Computed values

Crystal  System  Method  Remark  Result
amorphous In-Ga-Zn-O (In:Ga:Zn = 3:1:1)  In atom (bonded to 6 O; 2.56 Å from the defect) at interstitial H (charge +1; as a hydroxyl; nearest metals In at 2.4 Å, Zn at 2.6 Å, In at 2.6 Å, In at 2.9 Å and Ga at 3.0 Å)  r2SCAN meta-GGA  not checked against measurements; a learned potential made the glass; without the cell's charged background, about 0.2 eV higher per unit of positive charge; with the core hole its sign may differ  initial-state In 1s binding-energy shift (relative to its element's mean in the defect-free film) -0.04 eV; initial-state In 1s binding-energy shift (relative to the same atom without the defect) 0.15 eV
pristine InP(110)  reaction Sb(CH3)3(g) → Sb(CH3)2* + CH3* (dissociative adsorption; Sb(CH3)2 goes to the P atom and CH3 to the In atom) at two bonded surface atoms (bare In and bare P), 1.47 nm² surface cell  r²SCAN+rVV10  charges from the smooth valence density  Bader charge of the reacting P atom at the transition state -0.90 e; Bader charge of the reacting In atom at the transition state 0.96 e; Bader charge of the reacting Sb atom at the transition state 1.09 e; Bader charge of the reacting C atom at the transition state -0.27 e